With PET-MAD-S 1.6 (machine-learned potential), we obtain for InCu₃O₂ (P2, No. 3) (ε_[100] = +1.2%, uniaxial) a mean atomic volume of 15 A^3/atom. Calculations on Ag2AuSn (F-43m) with PET-MAD-S 1.6 (machine-learned potential) yield a mean atomic volume of 19 A^3/atom. Calculations on YLuAl2O6 (I-42m) with DFT (r2SCAN) yield a theoretical density of 6.923 g cm⁻³, a ⟨dNN⟩ of 1.956 angstrom, a unit-cell parameter a of 5.179 angstrom, a unit cell dimension c of 7.401 angstrom and an avg. NN distance at the Y site (12 neighbors) of 2.613 angstrom. Calculations on YInAl2O6 (R32) (-3% biaxial strain in the (0001) plane) with DFT-PBE yield a calculated minimum direct band gap of 2.669 eV.